DFT results

Within r2SCAN+rVV10, ordered Ba0.9375Sr0.0625TiO3 (space group #160) is found to have a formation energy per atom of -3.40 eV/atom.
ordered PdHg0.5Zn0.5 (space group #123) was studied in DFT (PBEsol), where its magnetic moment per atom equals 0.00 μB per atom.
pyrite-type MgTe2 was studied in r2SCAN+rVV10, where its electron DOS mass equals 0.53 mₑ, its lightest principal electron mass equals 0.58 mₑ, its effective electron mass m_n* in the direction of largest mass equals 0.58 mₑ, its energy of the next band above the CBM at the same k-point, relative to the CBM equals 1.39 eV, its hole density-of-states effective mass equals 3.13 mₑ and its hole effective mass in the lightest direction equals 0.57 mₑ.
SrSnN2 (space group #122) was studied in r2SCAN+rVV10, where its magnetic moment per atom equals 0.00 μB per atom.